First-principles data

| crystal | system | method | remark | ε(+1/0) − E_VBM, GaN [eV] |
|---|---|---|---|---|
| N dangling bond backed by three Ga, with the N replaced by S, near the Si₃N₄/polar GaN interfaces | 1.0 Å deep in GaN, interface 2, N-face (0001̄) GaN/Si₃N₄ | TASK | one site in one model; a metastable level in HSE06; the carrier is trapped on other atoms nearby; the same calculation in HSE06 missed its lab check | 0.43 |
| a Ga vacancy near the interface of Al2O3 on GaN(0001) | 0.8 Å into the GaN from interface 1, the Ga face, (0001), of GaN against Al2O3 | hybrid DFT (HSE06) | one site in one model; a metastable level; the defect moves or rebonds away from this site; includes a wider rearrangement of the stack; a broken-symmetry spin state; this method missed its lab check | 1.92 |